DFT results

B1 PbSe, substitutional ruthenium on the lead site by r2SCAN+rVV10 (remark: the spin is unsure) => m_loc(Ru), q = +1, PAW-sphere projection 0.74 μ_B
ZnO, substitutional ruthenium on the zinc site by r2SCAN meta-GGA (remark: the spin is unsure; this charge state isn't settled) => m_loc(Ru), q = +3, PAW-sphere projection 0.69 μ_B